Simulation summary

Formula; Space group; System; Functional; Remark; Result; expt.
InTaO4 (indium tantalate); Pnc2; -; PET-MAD-S 1.6 (machine-learned potential); -; "mean phonon thermal conductivity κph at a temperature of 300 K 11.04 W/(m·K); orientation-averaged phonon thermal conductivity at 300 K for isotopically pure material 11.04 W/(m·K)"; -
Ba2SeTe; P4/mmm; -; PET-OMat-S (machine-learned potential); -; "mean phonon thermal conductivity κph at a temperature of 300 K 2.377 W/(m·K); κL (⊥ c, 300 K) 2.449 W/(m·K); lattice thermal conductivity parallel to c (300 K) 2.231 W/(m·K); orientation-averaged phonon thermal conductivity at 300 K for isotopically pure material 2.398 W/(m·K)"; -
Sr3Al2O6; I4/mmm; +1.6% biaxial strain in the (001) plane; PET-OMAD-S+D3(BJ) (machine-learned potential); -; "mean phonon thermal conductivity κph at a temperature of 300 K 7.562 W/(m·K); κL (⊥ c, 300 K) 8.570 W/(m·K); lattice thermal conductivity parallel to c (300 K) 5.547 W/(m·K); orientation-averaged phonon thermal conductivity at 300 K for isotopically pure material 7.582 W/(m·K)"; -
hexagonal gallium nitride; -; -1.2% [1-100] uniaxial strain; PET-MAD-S 1.6 (machine-learned potential); -; "mean phonon thermal conductivity κph at a temperature of 300 K 223.4 W/(m·K); κL (⊥ c, 300 K) 223.1 W/(m·K); lattice thermal conductivity parallel to c (300 K) 224.1 W/(m·K); orientation-averaged phonon thermal conductivity at 300 K for isotopically pure material 303.3 W/(m·K)"; "GaN (P63mc): thermal conductivity 2 W/(cm K) (single crystal, 1e+18 carriers per cm³, in the basal plane, 298 K, n-type, laser flash); unstrained GaN (P63mc): thermal conductivity 200 W/(m K) (along c); unstrained GaN (hexagonal, P63mc): thermal conductivity 210 W/(m K)"
GaAlN2; P3m1; at 6 GPa; PET-OMAD-S (machine-learned potential); -; "mean phonon thermal conductivity κph at a temperature of 300 K 183.3 W/(m·K); κL (⊥ c, 300 K) 211.2 W/(m·K); lattice thermal conductivity parallel to c (300 K) 127.5 W/(m·K); orientation-averaged phonon thermal conductivity at 300 K for isotopically pure material 201.0 W/(m·K)"; -
sinoite (disilicon dinitride oxide); -; -1% [001] uniaxial strain; PET-OMat-S (machine-learned potential); -; "mean phonon thermal conductivity κph at a temperature of 300 K 71.41 W/(m·K); orientation-averaged phonon thermal conductivity at 300 K for isotopically pure material 72.48 W/(m·K)"; -
GaBNP; P3m1; at 8 GPa; PET-MAD-S 1.6 (machine-learned potential); -; "mean phonon thermal conductivity κph at a temperature of 300 K 156.0 W/(m·K); κL (⊥ c, 300 K) 184.3 W/(m·K); lattice thermal conductivity parallel to c (300 K) 99.42 W/(m·K); orientation-averaged phonon thermal conductivity at 300 K for isotopically pure material 169.4 W/(m·K)"; -
wurtzite cadmium sulphide; -; -; PET-OMat-S (machine-learned potential); -; "mean phonon thermal conductivity κph at a temperature of 300 K 15.56 W/(m·K); κL (⊥ c, 300 K) 14.96 W/(m·K); lattice thermal conductivity parallel to c (300 K) 16.76 W/(m·K); orientation-averaged phonon thermal conductivity at 300 K for isotopically pure material 16.29 W/(m·K)"; thermal conductivity 15.9 W/(m K) (287 K), thermal conductivity 14 W/(m K) (greenockite, in the basal plane), thermal conductivity 20 W/(m K) (along c, 300 K)
ZrSnO4; Cmmm; -; PET-OMat-S (machine-learned potential); -; "mean phonon thermal conductivity κph at a temperature of 300 K 22.70 W/(m·K); orientation-averaged phonon thermal conductivity at 300 K for isotopically pure material 23.27 W/(m·K)"; -
MgCd3S4; R3m; -; PET-MAD-S 1.6 (machine-learned potential); -; "mean phonon thermal conductivity κph at a temperature of 300 K 8.462 W/(m·K); κL (⊥ c, 300 K) 9.886 W/(m·K); orientation-averaged phonon thermal conductivity at 300 K for isotopically pure material 8.747 W/(m·K)"; -
In4PN3; P-43m; -; PBEsol; -; "mean phonon thermal conductivity κph at a temperature of 300 K 30.73 W/(m·K); orientation-averaged phonon thermal conductivity at 300 K for isotopically pure material 30.82 W/(m·K)"; -
MgZnO2; Cmmm; external pressure of 1.5 GPa; r2SCAN; -; "mean phonon thermal conductivity κph at a temperature of 300 K 27.18 W/(m·K); orientation-averaged phonon thermal conductivity at 300 K for isotopically pure material 28.90 W/(m·K)"; -
CaO2; C2/c; -; PET-OMat-S (machine-learned potential); -; "mean phonon thermal conductivity κph at a temperature of 300 K 9.109 W/(m·K); orientation-averaged phonon thermal conductivity at 300 K for isotopically pure material 9.226 W/(m·K)"; -
ZrS2 (zirconium disulfide); P6_3mc; -; PET-OMat-S+D3(BJ) (machine-learned potential); -; "mean phonon thermal conductivity κph at a temperature of 300 K 8.980 W/(m·K); κL (⊥ c, 300 K) 12.29 W/(m·K); lattice thermal conductivity parallel to c (300 K) 2.360 W/(m·K); orientation-averaged phonon thermal conductivity at 300 K for isotopically pure material 9.129 W/(m·K)"; ZrS2 (P-3m1): thermal conductivity 2.22 W/(m K)
Na2CdS2; P3m1; -; r2SCAN; -; "mean phonon thermal conductivity κph at a temperature of 300 K 1.601 W/(m·K); κL (⊥ c, 300 K) 1.847 W/(m·K); lattice thermal conductivity parallel to c (300 K) 1.109 W/(m·K); orientation-averaged phonon thermal conductivity at 300 K for isotopically pure material 1.609 W/(m·K)"; -
Al3PSb2; P3m1; -0.8% uniaxial strain along [0001]; PET-OMAD-S (machine-learned potential); -; "mean phonon thermal conductivity κph at a temperature of 300 K 18.11 W/(m·K); κL (⊥ c, 300 K) 20.15 W/(m·K); lattice thermal conductivity parallel to c (300 K) 14.01 W/(m·K); orientation-averaged phonon thermal conductivity at 300 K for isotopically pure material 18.33 W/(m·K)"; -
antiperovskite Sr3NSb; Pm-3m; -; PBEsol; -; "mean phonon thermal conductivity κph at a temperature of 300 K 2.588 W/(m·K); orientation-averaged phonon thermal conductivity at 300 K for isotopically pure material 2.596 W/(m·K)"; -
ScGaAl2N4; Cmmm; -; r2SCAN; doubtful: two programs disagree under PBEsol; "mean phonon thermal conductivity κph at a temperature of 300 K 14.06 W/(m·K); orientation-averaged phonon thermal conductivity at 300 K for isotopically pure material 14.13 W/(m·K)"; -
MgZn2Te3; Pmn2_1; -; PET-MAD-S 1.6 (machine-learned potential); -; "mean phonon thermal conductivity κph at a temperature of 300 K 13.80 W/(m·K); orientation-averaged phonon thermal conductivity at 300 K for isotopically pure material 14.30 W/(m·K)"; -
wurtzite zinc sulphide; -; applied [0001]–[11-20] shear of +2.25%; PET-OMat-S (machine-learned potential); -; "mean phonon thermal conductivity κph at a temperature of 300 K 31.78 W/(m·K); κL (⊥ c, 300 K) 31.64 W/(m·K); lattice thermal conductivity parallel to c (300 K) 32.06 W/(m·K); orientation-averaged phonon thermal conductivity at 300 K for isotopically pure material 34.74 W/(m·K)"; "ZnS (cubic, F-43m): thermal conductivity 27 W/(m K) (single crystal, undoped); unstrained ZnS (phase not stated): thermal conductivity 27 W/(m K) (300 K, pulse method); unstrained ZnS (wurtzite, P63mc): thermal conductivity 27 W/(m K) (in the basal plane)"
Mg3Zn2O5; Immm; at 6 GPa; PET-OMat-S (machine-learned potential); -; "mean phonon thermal conductivity κph at a temperature of 300 K 11.73 W/(m·K); orientation-averaged phonon thermal conductivity at 300 K for isotopically pure material 11.99 W/(m·K)"; -
tetragonal hafnia; -; -3.6% (001) biaxial strain; r2SCAN; doubtful: two programs disagree under PBEsol; "mean phonon thermal conductivity κph at a temperature of 300 K 8.363 W/(m·K); κL (⊥ c, 300 K) 9.649 W/(m·K); orientation-averaged phonon thermal conductivity at 300 K for isotopically pure material 8.378 W/(m·K)"; unstrained HfO2 (phase not stated): thermal conductivity 1.14 W/(m K) (298 to 698 K), thermal conductivity 1.67 W/(m K) (311 K)
rock-salt MgSe; Fm-3m; +1.8% shear strain between [110] and [001]; PBEsol; -; "mean phonon thermal conductivity κph at a temperature of 300 K 11.14 W/(m·K); orientation-averaged phonon thermal conductivity at 300 K for isotopically pure material 11.47 W/(m·K)"; -
HgTe (mercury telluride); F-43m; -; r2SCAN; doubtful: two programs disagree under PBEsol; "mean phonon thermal conductivity κph at a temperature of 300 K 1.270 W/(m·K); orientation-averaged phonon thermal conductivity at 300 K for isotopically pure material 1.272 W/(m·K)"; thermal conductivity 2 W/(m K) (sphalerite, 300 K)
AlB5N6; P3m1; at 5 GPa; PET-OMat-S (machine-learned potential); -; "mean phonon thermal conductivity κph at a temperature of 300 K 204.3 W/(m·K); κL (⊥ c, 300 K) 261.6 W/(m·K); lattice thermal conductivity parallel to c (300 K) 89.80 W/(m·K); orientation-averaged phonon thermal conductivity at 300 K for isotopically pure material 254.6 W/(m·K)"; -
YInSTe; R3m; -; PBEsol; doubtful: two programs disagree under PBEsol; "mean phonon thermal conductivity κph at a temperature of 300 K 1.159 W/(m·K); κL (⊥ c, 300 K) 1.295 W/(m·K); orientation-averaged phonon thermal conductivity at 300 K for isotopically pure material 1.163 W/(m·K)"; -
BeTe (beryllium telluride); F-43m; -; r2SCAN; -; "mean phonon thermal conductivity κph at a temperature of 300 K 78.48 W/(m·K); orientation-averaged phonon thermal conductivity at 300 K for isotopically pure material 157.9 W/(m·K)"; -
Ge2STe; Cm; -0.5% (001) biaxial strain; PET-MAD-S 1.6 (machine-learned potential); doubtful: it relaxed to a cell whose proportions differ from the given one's by over 8%; "mean phonon thermal conductivity κph at a temperature of 300 K 1.914 W/(m·K); orientation-averaged phonon thermal conductivity at 300 K for isotopically pure material 1.935 W/(m·K)"; -
MgCd3Te4; Pmm2; -; PET-MAD-S 1.6 (machine-learned potential); -; "mean phonon thermal conductivity κph at a temperature of 300 K 4.622 W/(m·K); orientation-averaged phonon thermal conductivity at 300 K for isotopically pure material 4.697 W/(m·K)"; -
HfSnSe4; P-3m1; 2 + 2 superlattice; rVV10; -; "mean phonon thermal conductivity κph at a temperature of 300 K 4.041 W/(m·K); κL (⊥ c, 300 K) 5.697 W/(m·K); orientation-averaged phonon thermal conductivity at 300 K for isotopically pure material 4.089 W/(m·K)"; -
Cd3HgSe4; P3m1; -; PET-OMAD-S (machine-learned potential); -; "mean phonon thermal conductivity κph at a temperature of 300 K 1.740 W/(m·K); κL (⊥ c, 300 K) 1.893 W/(m·K); lattice thermal conductivity parallel to c (300 K) 1.432 W/(m·K); orientation-averaged phonon thermal conductivity at 300 K for isotopically pure material 1.756 W/(m·K)"; -
CdI2-type hafnium disulfide; -; -; rev-vdW-DF2; -; "mean phonon thermal conductivity κph at a temperature of 300 K 12.45 W/(m·K); κL (⊥ c, 300 K) 17.03 W/(m·K); lattice thermal conductivity parallel to c (300 K) 3.273 W/(m·K); orientation-averaged phonon thermal conductivity at 300 K for isotopically pure material 12.53 W/(m·K)"; -